Ca–Ge pair (neutral atoms, isolated), lowest state found, impact parameter b = 0, vs. E_cm by scalar-relativistic Hartree-Fock (remark: not checked against measurements) => r_min at 1 eV 2.205 Å, r_min at 3 eV 2.037 Å, r_min at 10 eV 1.678 Å, r_min at 30 eV 1.340 Å, r_min at 100 eV 1.028 Å, r_min at 300 eV 0.754 Å
Mg–Cr pair (neutral atoms, isolated), lowest state found, impact parameter b = 0, vs. E_cm by scalar-relativistic PBE0 (remark: not checked against measurements) => r_min at 1 eV 2.109 Å, r_min at 3 eV 1.851 Å, r_min at 10 eV 1.492 Å, r_min at 30 eV 1.183 Å, r_min at 100 eV 0.897 Å, r_min at 300 eV 0.633 Å
Mg–Kr pair (neutral atoms, isolated), lowest state found, impact parameter b = 0, vs. E_cm by scalar-relativistic LDA (remark: not checked against measurements) => r_min at 1 eV 2.333 Å, r_min at 3 eV 1.970 Å, r_min at 10 eV 1.613 Å, r_min at 30 eV 1.304 Å, r_min at 100 eV 0.959 Å, r_min at 300 eV 0.706 Å
Ti–Pb pair (neutral atoms, isolated), lowest state found, impact parameter b = 0, vs. E_cm by scalar-relativistic r²SCAN (remark: not checked against measurements; r2SCAN's free Ti atom has a configuration that isn't the lowest in CCSD(T); lacks spin-orbit coupling, which matters here) => r_min at 1 eV 2.082 Å, r_min at 3 eV 1.952 Å, r_min at 10 eV 1.720 Å, r_min at 30 eV 1.465 Å, r_min at 100 eV 1.162 Å
an isolated pair of neutral Cl and Kr atoms, lowest electronic state found, head-on collision, by centre-of-mass energy by scalar-relativistic LDA (remark: not checked against measurements) => r_min at 1000 eV 0.529 Å, r_min at 3000 eV 0.3539 Å
Ca–Cd pair (neutral atoms, isolated), lowest state found, impact parameter b = 0, vs. E_cm by scalar-relativistic CCSD(T) (remark: not checked against measurements) => r_min at 1 eV 2.623 Å, r_min at 3 eV 2.239 Å, r_min at 10 eV 1.780 Å, r_min at 30 eV 1.420 Å, r_min at 100 eV 1.087 Å, r_min at 300 eV 0.827 Å
P–Sr pair (neutral atoms, isolated), lowest state found, impact parameter b = 0, vs. E_cm by scalar-relativistic Hartree-Fock (remark: not checked against measurements) => r_min at 1000 eV 0.524 Å, r_min at 3000 eV 0.3463 Å
H–Pd pair (neutral atoms, isolated), lowest state found, impact parameter b = 0, vs. E_cm by scalar-relativistic r²SCAN (remark: not checked against measurements) => r_min at 1 eV 1.072 Å, r_min at 3 eV 1.004 Å, r_min at 10 eV 0.868 Å, r_min at 30 eV 0.699 Å, r_min at 100 eV 0.507 Å, r_min at 300 eV 0.3446 Å
S–Ir pair (neutral atoms, isolated), lowest state found, impact parameter b = 0, vs. E_cm by scalar-relativistic r²SCAN (remark: not checked against measurements) => r_min at 300 eV 0.823 Å, r_min at 1000 eV 0.590 Å, r_min at 3000 eV 0.4158 Å
Si–Tl pair (neutral atoms, isolated), lowest state found, impact parameter b = 0, vs. E_cm by scalar-relativistic ωB97M-V (remark: not checked against measurements; lacks spin-orbit coupling, which matters here) => r_min at 1 eV 1.959 Å, r_min at 3 eV 1.824 Å, r_min at 10 eV 1.600 Å, r_min at 30 eV 1.350 Å, r_min at 100 eV 1.069 Å
B–Tl pair (neutral atoms, isolated), lowest state found, impact parameter b = 0, vs. E_cm by scalar-relativistic MP2 (remark: not checked against measurements) => r_min at 300 eV 0.649 Å, r_min at 1000 eV 0.4348 Å, r_min at 3000 eV 0.2838 Å
Mg–Si pair (neutral atoms, isolated), lowest state found, impact parameter b = 0, vs. E_cm by scalar-relativistic r²SCAN (remark: not checked against measurements) => r_min at 1000 eV 0.3659 Å, r_min at 3000 eV 0.225 Å
an isolated pair of neutral Nb and Pt atoms, lowest electronic state found, head-on collision, by centre-of-mass energy by scalar-relativistic LDA (remark: not checked against measurements) => r_min at 300 eV 0.954 Å, r_min at 1000 eV 0.723 Å, r_min at 3000 eV 0.529 Å
Zn–Bi pair (neutral atoms, isolated), lowest state found, impact parameter b = 0, vs. E_cm by scalar-relativistic ωB97M-V (remark: not checked against measurements; lacks spin-orbit coupling, which matters here) => r_min at 1 eV 2.186 Å, r_min at 3 eV 1.964 Å, r_min at 10 eV 1.696 Å, r_min at 30 eV 1.438 Å, r_min at 100 eV 1.162 Å
an isolated pair of neutral Ni atoms, lowest electronic state found, head-on collision, by centre-of-mass energy by scalar-relativistic r²SCAN (remark: not checked against measurements) => r_min at 1000 eV 0.527 Å, r_min at 3000 eV 0.3769 Å
an isolated pair of neutral Cd and Hg atoms, lowest electronic state found, head-on collision, by centre-of-mass energy by scalar-relativistic PBE0 (remark: not checked against measurements) => r_min at 1000 eV 0.759 Å, r_min at 3000 eV 0.558 Å
O–Cl pair (neutral atoms, isolated), lowest state found, impact parameter b = 0, vs. E_cm by scalar-relativistic PBE0 (remark: not checked against measurements) => r_min at 1000 eV 0.3363 Å, r_min at 3000 eV 0.2048 Å
Al–La pair (neutral atoms, isolated), lowest state found, impact parameter b = 0, vs. E_cm by scalar-relativistic r²SCAN (remark: not checked against measurements) => r_min at 300 eV 0.794 Å, r_min at 1000 eV 0.551 Å, r_min at 3000 eV 0.3714 Å
Ge–Y pair (neutral atoms, isolated), lowest state found, impact parameter b = 0, vs. E_cm by scalar-relativistic PBE0 (remark: not checked against measurements) => r_min at 1 eV 1.943 Å, r_min at 3 eV 1.837 Å, r_min at 10 eV 1.629 Å, r_min at 30 eV 1.384 Å, r_min at 100 eV 1.096 Å, r_min at 300 eV 0.840 Å
Ru–La pair (neutral atoms, isolated), lowest state found, impact parameter b = 0, vs. E_cm by scalar-relativistic ωB97M-V (remark: not checked against measurements) => r_min at 1000 eV 0.715 Å, r_min at 3000 eV 0.519 Å
an isolated pair of neutral Mn and W atoms, lowest electronic state found, head-on collision, by centre-of-mass energy by scalar-relativistic CCSD(T) (remark: not checked against measurements; lacks spin-orbit coupling, which matters here) => r_min at 1 eV 1.684 Å, r_min at 30 eV 1.246 Å, r_min at 100 eV 1.036 Å
Be–Cs pair (neutral atoms, isolated), lowest state found, impact parameter b = 0, vs. E_cm by scalar-relativistic LDA (remark: not checked against measurements) => r_min at 1000 eV 0.3829 Å, r_min at 3000 eV 0.2376 Å
Ca–Cu pair (neutral atoms, isolated), lowest state found, impact parameter b = 0, vs. E_cm by scalar-relativistic r²SCAN (remark: not checked against measurements) => r_min at 1000 eV 0.512 Å, r_min at 3000 eV 0.3436 Å
Se–Lu pair (neutral atoms, isolated), lowest state found, impact parameter b = 0, vs. E_cm by scalar-relativistic MP2 (remark: not checked against measurements) => r_min at 1000 eV 0.669 Å
N–Zr pair (neutral atoms, isolated), lowest state found, impact parameter b = 0, vs. E_cm by scalar-relativistic r²SCAN (remark: not checked against measurements) => r_min at 300 eV 0.626 Å, r_min at 1000 eV 0.4156 Å, r_min at 3000 eV 0.2682 Å
Cr–Lu pair (neutral atoms, isolated), lowest state found, impact parameter b = 0, vs. E_cm by scalar-relativistic PBE0 (remark: not checked against measurements) => r_min at 1000 eV 0.620 Å, r_min at 3000 eV 0.4475 Å
an isolated pair of neutral S and Cl atoms, lowest electronic state found, head-on collision, by centre-of-mass energy by scalar-relativistic PBE0 (remark: not checked against measurements) => r_min at 1000 eV 0.4339 Å, r_min at 3000 eV 0.2703 Å
Sr–W pair (neutral atoms, isolated), lowest state found, impact parameter b = 0, vs. E_cm by scalar-relativistic LDA (remark: not checked against measurements; lacks spin-orbit coupling, which matters here) => r_min at 1 eV 2.017 Å, r_min at 3 eV 1.870 Å, r_min at 10 eV 1.663 Å, r_min at 30 eV 1.446 Å, r_min at 100 eV 1.176 Å
Ga–Re pair (neutral atoms, isolated), lowest state found, impact parameter b = 0, vs. E_cm by scalar-relativistic CCSD(T) (remark: not checked against measurements; lacks spin-orbit coupling, which matters here; less sure, as one determinant describes the pair poorly) => r_min at 30 eV 1.400 Å
Li–Xe pair (neutral atoms, isolated), lowest state found, impact parameter b = 0, vs. E_cm by scalar-relativistic MP2 (remark: not checked against measurements) => r_min at 1000 eV 0.3427 Å, r_min at 3000 eV 0.208 Å
Co–Os pair (neutral atoms, isolated), lowest state found, impact parameter b = 0, vs. E_cm by scalar-relativistic PBE0 (remark: not checked against measurements; lacks spin-orbit coupling, which matters here) => r_min at 1 eV 1.725 Å, r_min at 3 eV 1.643 Å, r_min at 10 eV 1.473 Å, r_min at 30 eV 1.278 Å, r_min at 100 eV 1.057 Å
an isolated pair of neutral Ca and Cs atoms, lowest electronic state found, head-on collision, by centre-of-mass energy by scalar-relativistic ωB97M-V (remark: not checked against measurements) => r_min at 1 eV 3.087 Å, r_min at 3 eV 2.425 Å, r_min at 10 eV 1.945 Å, r_min at 30 eV 1.568 Å, r_min at 100 eV 1.189 Å, r_min at 300 eV 0.884 Å